r2SCAN+rVV10 predicts that a loss peak (mostly the O-H stretch of weakly hydrogen-bonded OH bonded to Si) in the infrared difference spectrum (after less before, reacting groups only, field normal to the surface, 20 cm-1 line width) of the step O-HfCl3* + N2H4 → O-HfCl2(NHNH2)* + HCl (earlier: HfCl4 binds at O-H and loses Cl as HCl) on α-cristobalite SiO<sub>2</sub>(101) with a single-silanol density of 4.9 nm⁻² (A<sub>cell</sub> = 1.6 nm²) (remark: such values missed their lab check in r2SCAN+rVV10; the product may have lower forms) has a band position (harmonic approximation) of 3777 cm-1.